Simulation summary

crystal	system	theory	remark	minimum O-W internuclear distance [angstrom]	average net Bader charge per O solute atom [e]	average Voronoi volume per O solute atom [Å³]
O at an asymmetric GB (Σ75, misorientation angle 52.2°, planes (3 $\bar{4}$ 0)/(2 $\bar{1}$1 10)) in W (bcc)	lowest arrangement found, 2.66 solute atoms per nm²	DFT (r2SCAN)	the solute changed the boundary's structure; a lower structure may exist	2.02	-1.23	11.7